Simulation summary

| Formula | Case | Method | Shortest distance from the molecule's O to the surface's Mo [Å] | Shortest distance from the molecule's H to the surface's O [Å] | Elongation of the molecule's most stretched O-H bond on adsorption [%] | Net Bader charge of the adsorbed molecule [e] |
|---|---|---|---|---|---|---|
| clean molybdenum (110) surface | H2O adsorbed on a full inhibitor layer of trimethoxy(propyl)silane (bound by Si(nPr)(OMe)3 → SiC5H13O2* + CH2O* + ½ H2; 2.0 per nm²), in-plane cell area 1.54 nm² | r2SCAN+rVV10 | 2.30 | 1.78 | 3 | -0.02 |